Computed values

According to r2SCAN+rVV10 on r2SCAN geometries, one impact of a neutral 25 eV Ar atom on Si(100)-(2×1)-Cl (one per dimer atom) with 6.8 F per nm² in place of Cl (θ = 0°, impact point 0.1 Å from the uppermost Si atom, impact parameter 0.59 Å to an F at +1.5 Å and 0.10 Å to an Si at 0 Å relative to the top, T<sub>s</sub> = 0 K, at the instant of maximum projectile force) (remark: not checked against measurements; one trajectory, not a mean) has a potential energy V (zero for the slab at rest with the projectile far away) of 8.33 eV.
At the r2SCAN+rVV10 on r2SCAN geometries level, one impact of a neutral 25 eV Ar atom on β-Si<sub>3</sub>N<sub>4</sub>(0001) with surface densities of 6.0 nm⁻² for OH and 6.0 nm⁻² for NH (incident along the normal, aimed at a point 0.1 Å from the highest Si atom, on a line that passes 0.96 Å from O 1.2 Å above the top and 1.84 Å from H 1.1 Å above the top, slab at 0 K, at the moment of the greatest force on the projectile) (remark: not checked against measurements; one trajectory, not a mean) shows a potential energy V (zero for the slab at rest with the projectile far away) of 6.02 eV.
At the RPBE on r2SCAN geometries level, one impact of a neutral 25 eV Ar atom on SiO<sub>2</sub> α-quartz (0001) surface with 9.7 geminal SiOH per square nanometre after addition of 2.8 HF per square nanometre (incident along the normal, on a line that passes 1.49 Å from H 2.4 Å above the top and 1.65 Å from O 1.6 Å above the top, slab at 0 K, at the moment of the greatest force on the projectile) (remark: not checked against measurements; one trajectory, not a mean) shows a potential energy V (zero for the slab at rest with the projectile far away) of 9.87 eV.
According to r2SCAN+rVV10 on r2SCAN geometries, one impact of a neutral 25 eV Ar atom on rearranged form of amorphous Al2O3 with F (incident along the normal, on a line that passes 1.32 Å from F 0.7 Å above the top and 1.45 Å from Al 0.5 Å below the top, slab at 0 K, at the moment of the greatest force on the projectile) (remark: not checked against measurements; one trajectory, not a mean; a learned potential made the glass) has a potential energy V (zero for the slab at rest with the projectile far away) of 7.78 eV.
At the r2SCAN level, one impact of a neutral 50 eV Ar atom on bare W(110) (incident at 30° from the normal, on a line that passes 1.73 Å from W at the top and 0.96 Å from W at the top, slab at 0 K, at the moment of the greatest force on the projectile) (remark: not checked against measurements; one trajectory, not a mean) shows a potential energy V (zero for the slab at rest with the projectile far away) of 33.30 eV.